DFT results

r²SCAN run on Ba2RhAu3In4 (P-4m2, tetragonal) finished: Ba 5p electron count per atom (filled states) = 6.0, centre of gravity of the occupied Ba 5p states with respect to the Fermi energy = -13.69 eV, Rh 4d electron count per atom (filled states) = 8.6, centre of gravity of the occupied Rh 4d states with respect to the Fermi energy = -1.68 eV, Au 5d electron count per atom (filled states) = 9.6, centre of gravity of the occupied Au 5d states with respect to the Fermi energy = -4.77 eV
r²SCAN run on Nb2CoSi2 (Immm, orthorhombic) finished: fractional change in magnetic moment per fractional change in volume = 15.5, bulk modulus = 215 GPa